* Cu5 Ga1 Ni2 (Pbam): r²SCAN number of electrons in occupied 3d states per Ni atom 9.0, occupied Ni 3d band centre relative to EF -1.73 eV, number of electrons in occupied 3d states per Cu atom 9.8, occupied Cu 3d band centre relative to EF -3.15 eV, number of electrons in occupied 4s states per Ga atom 1.3, occupied Ga 4s band centre relative to EF -7.48 eV
* Ir2 K3 Lu1 O9 (P6_3/mmc): r²SCAN number of electrons in occupied 3p states per K atom 6.0, occupied K 3p band center relative to the valence band maximum -12.26 eV, number of electrons in occupied 5d states per Lu atom 1.3, occupied Lu 5d band center relative to the valence band maximum -3.39 eV, number of electrons in occupied 4f states per Lu atom 14, occupied Lu 4f band center relative to the valence band maximum -2.51 eV